Simulation summary

compound; theory; result
Cu(100)/MgTe(11-20) interface, fit 2; r2SCAN+rVV10; "shortest distance across the interface 2.58 Å; dipole potential step across the interface 0.281 eV"
P21/c Pt5Se4(001) on P-3m1 AgScSe2(10-10); r2SCAN+rVV10; shortest distance across the interface 2.44 Å
ZrC(100)/BaAu2P4(001) interface; r2SCAN+rVV10; shortest distance across the interface 1.80 Å
Pt3Si(110)/ZnSiO3(110) interface; r2SCAN+rVV10; "shortest distance across the interface 1.66 Å; dipole potential step across the interface -0.673 eV"
P6/mmm YCu5(11-21) on Pnma BeAl2O4(010); r2SCAN+rVV10; "shortest distance across the interface 2.00 Å; dipole potential step across the interface 0.238 eV"
Pm-3m HoHg(111) on F-43m SiC(100), fit 4; r2SCAN+rVV10; shortest distance across the interface 2.22 Å
NdHg(100)/SrBi2Ta2O9(100) interface; r2SCAN+rVV10; "shortest distance across the interface 2.22 Å; dipole potential step across the interface -2.46 eV"
Mg(10-10)/Cu3PSe4(010) interface, fit 2; r2SCAN+rVV10; "shortest distance across the interface 2.54 Å; dipole potential step across the interface -1.17 eV"
IrO2(110)/CaTe(100) interface; r2SCAN+rVV10; "shortest distance across the interface 2.33 Å; dipole potential step across the interface 1.77 eV"
VH2(110)/Sr3GeO(100) interface; r2SCAN+rVV10; "shortest distance across the interface 2.25 Å; dipole potential step across the interface 1.99 eV"
Ni3Ge(110)/orthorhombic SrZrO3(001) interface; r2SCAN+rVV10; "shortest distance across the interface 1.89 Å; dipole potential step across the interface 1.54 eV"
δ-NbN(100)/CdP2(010) interface; r2SCAN+rVV10; "shortest distance across the interface 2.49 Å; dipole potential step across the interface -0.721 eV"
TiN(100)/Cu2HgGeS4(110) interface; r2SCAN+rVV10; "shortest distance across the interface 1.96 Å; dipole potential step across the interface -2.68 eV"
Ti(10-10)/Ca3BN3(110) interface; r2SCAN+rVV10; "shortest distance across the interface 1.89 Å; dipole potential step across the interface 2.21 eV"
PtAl(111)/Al4C3(0001) interface; r2SCAN+rVV10; "shortest distance across the interface 2.08 Å; dipole potential step across the interface 1.02 eV"
Ti5Te4(110)/MgGeN2(010) interface; r2SCAN+rVV10; "shortest distance across the interface 1.87 Å; dipole potential step across the interface -0.218 eV"
Fm-3m Al(100) on I4/mmm Ca2ZnN2(001); r2SCAN+rVV10; "shortest distance across the interface 1.86 Å; dipole potential step across the interface 2.71 eV"
rhombohedral MoS2(0001)/Si(111) interface, fit 2; r2SCAN+rVV10; shortest distance across the interface 2.43 Å
TiGe2(111)/CaH2(011) interface; r2SCAN+rVV10; "shortest distance across the interface 1.67 Å; dipole potential step across the interface 1.80 eV"
Ni3P(110)/MgPSe3(0001) interface; r2SCAN+rVV10; "shortest distance across the interface 2.29 Å; dipole potential step across the interface 0.253 eV"
Pm-3m SrTl(111) on R-3m Ba3P2O8(0001); r2SCAN+rVV10; "shortest distance across the interface 2.86 Å; dipole potential step across the interface 2.52 eV"
Cu(100)/ZnIn2Se4(100) interface; r2SCAN+rVV10; "shortest distance across the interface 2.34 Å; dipole potential step across the interface -0.919 eV"
Zr5Ge3(10-10)/ScAl3C3(0001) interface; r2SCAN+rVV10; "shortest distance across the interface 2.27 Å; dipole potential step across the interface 1.98 eV"
Ru(0001)/PbO(100) interface; r2SCAN+rVV10; "shortest distance across the interface 2.72 Å; dipole potential step across the interface 1.88 eV"